DFT results

| formula | case | theory | shortest Si-H distance (center to ligand) [Å] | longest Si-H distance (center to ligand) [Å] | Si-O distance [Å] | H-Si-H angle [degrees] | smallest H-Si-O angle [degrees] | largest H-Si-O angle [degrees] |
|---|---|---|---|---|---|---|---|---|
| gaseous SiH2(OEt) | name: ethoxodihydridosilicon | ωB97X-D3(BJ) | 1.487 | 1.497 | 1.647 | 111 | 106 | 110 |